Calculated properties

1. ZnPb3 (Pm-3m): RPBE (remark: doubtful) N(E) within ~0.4 eV of EF 0.525 states/eV per atom
2. ordered Cs0.5Rb0.5H(11-20) slab (R-3m), 10.7 Å slab: DFT-HSE06 electron affinity χ 0.73 eV
3. Al2NP (R-3m), C dopant on a N site (CN), with 25% carbon: WC N(E) within ~0.4 eV of EF 0.184 states/eV per atom
4. Ni3Cu (C2/m): DFT (LDA) magnetic moment 0.35 μ_B/atom